DFT results

r2SCAN predicts that substitutional nitrogen (N_O) near the interface in an amorphous Al2O3-on-InGaZn4O7 stack, both layers amorphous (6.4 Å into the amorphous InGaZn4O7 from interface 1, at a site bonded to 1 Ga + 1 In + 2 Zn) (remark: one site in one model; a metastable level in HSE06; the glass itself may hold the carrier; includes a wider rearrangement of the stack; the same calculation in HSE06 missed its lab check) has an E(+2/-1) − EV, with EV of amorphous InGaZn4O7 of 0.55 eV and an E(+1/0) − EV, with EV of amorphous InGaZn4O7 of 0.82 eV.